{"formula": "NaMnCl3 (sodium manganese trichloride)", "sg": "R-3", "experimental value": "formation enthalpy = -214.5 kcal/mol (298 K, solution calorimetry)", "xc": "LDA", "E_form [eV per atom]": -1.4}
{"formula": "MgRu2Al3", "sg": "P4/mmm", "xc": "HSE", "remark": "doubtful: it includes the strain energy of another functional's geometry", "E_form [eV per atom]": -0.7}
{"formula": "Ti4C3Sb", "sg": "P6_3/mmc", "xc": "GGA-PBEsol", "E_form [eV per atom]": -0.9}
{"formula": "TiPtO4", "sg": "I4_1md", "xc": "HSE", "remark": "doubtful: it includes the strain energy of another functional's geometry", "E_form [eV per atom]": -1.8}
{"formula": "SnGe2SiTe2S6", "sg": "P1", "xc": "SCAN+rVV10", "remark": "doubtful: it includes the strain energy of another functional's geometry", "E_form [eV per atom]": -0.4}
{"formula": "RuPtNi2Al2", "sg": "P4mm", "xc": "r²SCAN", "E_form [eV per atom]": -0.4}
{"formula": "SrCa5Pt3Li3", "sg": "Cm", "xc": "GGA-PBEsol", "E_form [eV per atom]": -0.5}
{"formula": "Ba3Hg2P4", "sg": "C2/m", "xc": "GGA-PBEsol", "E_form [eV per atom]": -0.8}
{"formula": "Bi3As5Te6", "sg": "Pm", "xc": "SCAN+rVV10", "E_form [eV per atom]": 0.0}
{"formula": "CuAl2-type diiron boride", "experimental value": "formation enthalpy = -71 kJ/mol", "xc": "GGA-PBEsol", "E_form [eV per atom]": -0.4}
{"formula": "Zr2Nb2C3", "sg": "C2/m", "xc": "rVV10", "remark": "doubtful: it includes the strain energy of another functional's geometry", "E_form [eV per atom]": -0.7}
{"formula": "AgCuAl", "sg": "P2_1/m", "xc": "optPBE-vdW", "remark": "doubtful: it includes the strain energy of another functional's geometry", "E_form [eV per atom]": -0.1}
{"formula": "Ru5Rh3Pt2", "sg": "P3m1", "xc": "r²SCAN", "E_form [eV per atom]": 0.0}
{"formula": "Ta3As", "sg": "I-4", "xc": "GGA-PBEsol", "E_form [eV per atom]": -0.4}
{"formula": "Fe6NiPtN2", "sg": "Fm-3m", "xc": "LDA", "remark": "doubtful: it includes the strain energy of another functional's geometry", "E_form [eV per atom]": -0.3}
{"formula": "CaMg2Zn9", "sg": "C2/m", "xc": "HSE", "remark": "doubtful: it includes the strain energy of another functional's geometry", "E_form [eV per atom]": -0.2}
{"formula": "CoTeI", "sg": "Pmmn", "case": "isolated sheet, 1L", "xc": "rVV10", "E_form [eV per atom]": -0.2}
{"formula": "ZrTiV4Ge4", "sg": "P4/m", "xc": "MS-PBEl", "remark": "doubtful: it includes the strain energy of another functional's geometry", "E_form [eV per atom]": -0.4}
{"formula": "InGa3AlP5", "sg": "Cm", "xc": "PBEsol+D3(BJ)", "remark": "doubtful: it includes the strain energy of another functional's geometry", "E_form [eV per atom]": -0.3}
{"formula": "L12 VPd3", "xc": "LDA", "remark": "not the ground state; doubtful: it includes the strain energy of another functional's geometry", "E_form [eV per atom]": -0.2}
{"formula": "Rh5Ni", "sg": "P4/mmm", "xc": "GGA-PBEsol", "E_form [eV per atom]": 0.0}
{"formula": "Sr4Pd3AuZn4", "sg": "Pm", "xc": "PET-OMat-S (machine-learned potential)", "E_form [eV per atom]": -0.6}
{"formula": "Y2Rh2In", "sg": "Immm", "xc": "WC", "remark": "doubtful: it includes the strain energy of another functional's geometry", "E_form [eV per atom]": -0.8}
{"formula": "CaGa4", "sg": "C2/m", "xc": "r2SCAN+SOC", "remark": "doubtful: it includes the strain energy of another functional's geometry", "E_form [eV per atom]": -0.4}
{"formula": "SrCaAg4Al4", "sg": "Imma", "xc": "BEEF-vdW", "remark": "doubtful: it includes the strain energy of another functional's geometry", "E_form [eV per atom]": -0.2}
{"formula": "Fe2Rh3Au3Al4", "sg": "I4/mmm", "xc": "GGA-PBEsol", "E_form [eV per atom]": -0.4}
{"formula": "Nb2WVS8", "sg": "Pmm2", "xc": "SOGGA", "remark": "doubtful: it includes the strain energy of another functional's geometry", "E_form [eV per atom]": -1.0}
{"formula": "Ba2GeO4 (barium orthogermanate)", "sg": "I4/mmm", "xc": "MS-PBEl", "remark": "doubtful: it includes the strain energy of another functional's geometry", "E_form [eV per atom]": -2.3}
{"formula": "WPd5Pt3", "sg": "Imm2", "xc": "LDA", "remark": "doubtful: it includes the strain energy of another functional's geometry", "E_form [eV per atom]": -0.2}
{"formula": "Lu2BiO2", "sg": "I4/mmm", "xc": "HSE", "remark": "doubtful: it includes the strain energy of another functional's geometry", "E_form [eV per atom]": -2.8}
{"formula": "Ni3CdO7", "sg": "R-3", "xc": "GAM", "E_form [eV per atom]": -0.4}
{"formula": "Nb3CoSb", "sg": "P2_1/m", "xc": "HSE", "E_form [eV per atom]": -0.1}